DFT results

1. monoclinic Ag6Zn3Al [P21/m, monoclinic]: r2SCAN calculated energy band gap 0.0 eV
2. hexagonal Pb7Cl2F12 [P-6, hexagonal]: r²SCAN with spin–orbit coupling spin splitting ΔEVB 0.00 meV, conduction-band spin splitting 250 meV
3. cubic Lu3Au3Sb4 [I-43d, cubic]: r2SCAN Vzz at the Lu nucleus 5.18 ×10²¹ V/m², quadrupole asymmetry parameter for lutetium 0.00, magnitude of CQ(Lu) 437 MHz, highest nuclear quadrupole resonance frequency of lutetium 93.7 MHz, Vzz at the Sb nucleus -22.7 ×10²¹ V/m², quadrupole asymmetry parameter for antimony 0.00
4. Y2Ir [Pnma]: r2SCAN (remark: metallic, and in good metals electrons carry most of the heat) bulk modulus divided by modulus of rigidity 4.36, compressional wave velocity 3.43 km/s, vt 1.44 km/s, Debye velocity 1.63 km/s, Debye temperature θD 167 K, theoretical minimum κL 0.42 W/(m·K)
5. monoclinic SrZrV2O8 [C2/m, monoclinic]: r2SCAN shortest V–O distance 1.64 Å, shortest Zr–O distance 2.07 Å, shortest Sr–O distance 2.57 Å
6. Mg2Rh2AgZn5 [P4/mbm]: r2SCAN CIE 1976 lightness 81, CIELAB a* (+ red, − green) 3, b* 11, chroma in the CIE L*a*b* colour space 11
7. tetragonal Cs2NbSeBr5 [I4mm, tetragonal]: r²SCAN+rVV10 conduction-band effective mass parallel to the ab plane 1.2 m₀, c-axis electron effective mass 16 m₀
8. orthorhombic Sc2ZrNi4Ge4 [Immm, orthorhombic]: r2SCAN incompressibility 148 GPa
9. La3PdZn2 [P4/mmm]: r2SCAN total magnetic moment per atom 0.0 μ_B/atom
10. monoclinic CrSiF6·4H2O [P21/c, monoclinic]: r²SCAN+U+rVV10 separation of the two highest valence bands in the VBM spin channel 0.00 eV
11. rhombohedral PbCeBr6 [R-3, rhombohedral]: r²SCAN+rVV10 V/N 34 Å³ per atom
12. orthorhombic TiVCr [Cmcm, orthorhombic]: r2SCAN density of states at the Fermi level 1.07 per eV per atom
13. monoclinic BiTaF8 [P21/m, monoclinic]: HSE06 calculated min. direct gap 6.29 eV, calculated band gap with SOC 5.73 eV, calculated lowest direct energy gap with spin–orbit effects 5.79 eV
14. Ca2Ni3 [Immm]: r2SCAN PDOS(EF) of calcium 3d orbitals per eV per atom of Ca 0.17, PDOS(EF) of nickel 3d orbitals per eV per atom of Ni 0.64
15. triclinic LiMo3O4(PO4)3 [P-1, triclinic]: HSE06 calculated min. direct gap 2.22 eV
16. tetragonal Y3Cu2Zn [P4/mmm, tetragonal]: r2SCAN Drude plasma energy ħΩ_p 4.26 eV, square root of the mean-square Fermi velocity 5.01 ×10⁵ m/s, figure of merit ρ0λ 13.9 ×10⁻¹⁶ Ω m², plasma frequency along the direction where it is lowest 3.95 eV, max. plasma freq. 4.40 eV, ρλ along the most favorable axis 13.1 ×10⁻¹⁶ Ω m²